Calculated properties

Formula & Space group & System & Method & Remark & Result \\
\hline
amorphous InGaZnO$_{4}$ (a-InGaZnO$_{4}$) & - & H atom (neighbours Ga at 1.62 Å (which has 5 O), In at 1.81 Å (4 O); nearest O at 2.25 and 2.32 Å) at an O vacancy holding one H (charge -1; as H on metal; the missing O was bonded to 3 In and 1 Ga; nearest metals In at 1.6 Å, In at 1.8 Å, In at 2.2 Å, Zn at 3.5 Å and Ga at 3.6 Å) & r²SCAN & such values missed their lab check, which had only other elements; a learned potential made the glass; metals trap two of the electrons, and in HSE06 such forms are almost never as stable as charge +1 & ²H quadrupolar coupling constant (C_Q) 0.102 MHz; asymmetry parameter of the nuclear quadrupole interaction 0.14 \\
hydrogen interstitial (H_i) in a-In-Ga-Zn-O with In:Ga:Zn = 2:1:3 & - & averaged over 5 sites with the hydroxyl O coordinated by 1 In and 2 Zn, E$_{F}$ at the CBM, referenced to ½H$_{2}$ & HSE & a learned potential made the glass; not checked against measurements & formation energy in charge state +1 -0.91 eV \\
gaseous Rh(MeCp)(C2H4)2 & - & - & PBE0-D3(BJ) & - & minimum Rh-C distance from the central atom to a ligand 2.106 angstrom; longest Rh–C coordination distance at the Rh center 2.263 angstrom; partial charge on the central Rh from IAO population analysis 0.75 e; net atomic charge of the central rhodium atom by Bader partitioning 0.51 e \\
unsupported 8-cation-layer (011) slab cleaved from ferroelectric o-Hf$_{0.5}$Zr$_{0.5}$O$_{2}$ (Pca21) & - & polar axis c, Hf and Zr in alternate planes, with 1 × (O replaced by N on the positive face and H⁺ added on the negative face) per 37 Å² cell & r²SCAN+rVV10 & not checked against measurements & average metal–oxygen bond distance for O bonded to 2 cations at the negatively poled surface 2.06 angstrom; average Bader charge of 2-fold cation-coordinated oxygen at the negatively polarized surface -1.31 e; average metal–oxygen bond distance for O bonded to 3 cations at the negatively poled surface 2.12 angstrom; average Bader charge of 3-fold cation-coordinated oxygen at the negatively polarized surface -1.31 e; mean length of the bonds from OH to its 2 coordinating metal ions at the negative polar termination 2.21 angstrom; mean net charge from Bader analysis of OH with 2 cation neighbours on the polarisation's negative face -0.72 e \\
a free-standing (111) film of 5 cation layers cut from polar orthorhombic (Pca21) HfO2 & - & polar axis c, with 2 H2O taken up on each face and 1 × (H⁺ taken off on the positive face and H⁺ added on the negative face) per 45 Å² cell & r²SCAN on r²SCAN+rVV10 geometries & not checked against measurements & specific surface energy (mean of both faces, relative to the crystal and free H2O at 0 K) 0.35 J/m2; formation energy relative to monoclinic P21/c bulk and gas-phase H$_{2}$O at 0 K 160.0 meV per cation; E$_{rel}$ of the parent crystal (reference: bulk monoclinic P21/c) 61.7 meV per cation; cumulative H$_{2}$O adsorption energy per cell on the initially bare film (negative if energetically favoured) -6.453 eV \\
aluminum-doped HfO$_{2}$ in the polar Pca2_1 phase, Al on 6.25% of cation sites with compensating V_O on 1.56% of O sites & - & (111) film, +2% biaxial strain, Hf$_{30}$Al$_{2}$O$_{63}$ SQS cell, single domain, axis 1 = long axis, axis 3 ∥ P (fluorite reference) & r²SCAN+rVV10 & not checked against measurements & second-order elastic constant C11 299 GPa; second-order elastic constant C22 381 GPa; second-order elastic constant C33 381 GPa; second-order elastic constant C23 131 GPa; second-order elastic constant C13 79 GPa; second-order elastic constant C12 126 GPa \\
monoclinic ZrO2 & P21/c & Nb on Zr's site next to Si on Zr's site, charge -1, C1 symmetry, local vibrational mode: the 2nd highest of 2, mainly a stretch of O-Si & RPBE at r²SCAN's lattice & its lab check passed, but had no case like this & harmonic frequency ω 832 1/cm \\
gaseous H2NCH2CH2NH2 & - & name: ethylenediamine & ωB97M-V//ωB97X-D3(BJ) & - & N 2p character of the vertically ionized orbital 77 %; H 1s character of the vertically ionized orbital 11 %; N 2s character of the vertically ionized orbital 5 %; C 2p character of the vertically ionized orbital 5 %; RMS radius of the orbital vacated by vertical ionization 1.7 angstrom \\